DFT results

formula  space group  system  method  remark  result  observed
Cs2SiSe3  C2/m  +1.8% shear strain between [001] and [010]  PBEsol  -  harmonic mean of the directional hole effective masses 1.447 mₑ; E_strained − E_unstrained 0.152 meV/atom; τ 0.076 GPa  -
Cs2HgTe  #225  -  PET-OMAD-S+D3(BJ) (machine-learned potential)  -  longitudinal sound velocity vl (polycrystalline) 2.112 km s⁻¹; polycrystalline shear wave velocity 1.112 km s⁻¹; Debye temperature derived from elastic moduli 109.3 K  -
2H-AsIn  -  -  PBE+D3(BJ)  -  wavenumber of the lowest-lying optical phonon at the Brillouin zone centre (negative if imaginary) 36.00 cm-1  -
GeSi2  #74  external pressure of 3 GPa  LDA  -  wavenumber of the lowest-lying optical phonon at the Brillouin zone centre (negative if imaginary) 102.0 cm-1  -
Al4C5HfZr  #160  (0001) biaxial strain, ε = -2%  r²SCAN+rVV10  -  DOS within ~0.4 eV of EF 0.148 states/eV per atom  -
Br8SbV  #3  -  r²SCAN  doubtful: it includes the strain energy of another functional's geometry  enthalpy of formation -0.88 eV atom⁻¹  -
TiVC2  Imma  -  GFN1-xTB (tight binding)  -  average volume per atom 9.1 Å³ per atom  -
CrN5Nb2Ta2  #12  -  PBE  -  DOS within ~0.2 eV of EF 0.400 states/eV per atom; degree of spin polarisation around EF 2.63 %; highest spin magnetic moment among all atomic sites 2.281 μ_B  -
O4Pb3Zn  #8  -  PBE  -  theoretical minimum direct band gap 0.874 eV  -
AsB3P2  #119  under uniaxial strain of -1% in the [100] direction  LDA  -  theoretical minimum direct band gap 0.965 eV  -
ordered Ta5Ge2.5Si0.5  #42  (001) biaxial strain, ε = +1.2%  MACE-MPA-0 (machine-learned potential)  -  E_strained − E_unstrained 5.870 meV/atom; average in-plane stress (tensile positive) 4.665 GPa  -
ordered In0.2Al0.8P  #160  -  GFN1-xTB (tight binding)  -  average volume per atom 22.5 Å³ per atom  -
Ni3PtSi4  #6  under uniaxial strain of +3% in the [010] direction  PBE  -  DOS within ~0.2 eV of EF 0.284 states/eV per atom; E_strained − E_unstrained 4.442 meV/atom; applied uniaxial stress (σ > 0 for tension) 3.860 GPa  -
Mg2Sn  #194  in the unit cell of Ti2Sn  revPBE  -  theoretical band gap Eg 0.00 eV  unstrained Mg2Sn (antifluorite, Fm-3m): band gap 0.32 eV
HfSiC2  P3m1  P3m1 order with 12% unlike pairs  PBEsol  -  theoretical density 7.398 g/cm3; mean nearest-neighbour (NN) spacing 1.984 Å; unit-cell edge length a 3.298 Å; c-axis lattice parameter 21.99 Å  -
Ga2O5Si  #62  (010) biaxial strain, ε = -1%  PBE  -  longest center-to-vertex distance in the Ga coordination polyhedron 2.059 Å; εzz (z normal to the (010) plane) 0.601 %  -